Computed values

crystal  space group  method  result
Cu3HfTe4  P-43m, cubic  r²SCAN+rVV10  density of states at the Fermi level with spin-orbit coupling 0.65 per eV per atom
ScWC2  P63/mmc, hexagonal  r2SCAN meta-GGA  resistivity × MFP, worst axis 20.2 ×10⁻¹⁶ Ω m²
MgMoB4  P6/mmm, hexagonal  r2SCAN meta-GGA  elastic shear modulus 191 GPa; Young's modulus (Y) 441 GPa; Poisson's ratio 0.16; volumetric mass density 5.00 g/cm3; K 209 GPa; universal anisotropy index A^U 0.57
RbPtP  P-6m2, hexagonal  r²SCAN+rVV10  formation energy per atom -0.6 eV per atom
SrRu2Si2  Fddd  r2SCAN meta-GGA  average interband dielectric loss factor ε″ over the 800–2500 nm band 24
Nb6CP2  C2/m, monoclinic  r2SCAN meta-GGA  CIELAB lightness L* 79; CIE a* 1; CIE b* 2; C* 2
C30H28N6NiO4S2  P-1, triclinic  r²SCAN+rVV10  formation energy per atom -0.1 eV per atom
CaMg3In9  C2/m, monoclinic  r2SCAN meta-GGA  spectral width of the hyperbolic regime 0.00 eV; average interband dielectric loss factor ε″ over the 800–2500 nm band 74